{"compound": "Na2Tl2PtO6", "space_group": "C2/m", "method": "r²SCAN", "E_f [eV/atom]": -1.1}
{"compound": "Fr4HgBi2", "space_group": "R-3m", "method": "r2SCAN+rVV10", "E_f [eV/atom]": -0.5}
{"compound": "Cs2AgCuF6", "space_group": "I4/mmm", "method": "r²SCAN", "E_f [eV/atom]": -2.2}
{"compound": "UAt4", "space_group": "C2/m", "method": "r2SCAN+rVV10", "E_f [eV/atom]": -0.8}
{"compound": "Rb4Np3PuO12", "space_group": "Fmmm", "method": "r²SCAN", "E_f [eV/atom]": -2.9}
{"compound": "CsLuUS5", "space_group": "Cmcm", "method": "r2SCAN+rVV10", "E_f [eV/atom]": -1.8}
{"compound": "Ca2AgAu4Ga3", "space_group": "P-4m2", "method": "r²SCAN", "E_f [eV/atom]": -0.5}
{"compound": "Rb2AgSc3F12", "space_group": "R-3m", "method": "r²SCAN", "E_f [eV/atom]": -3.6}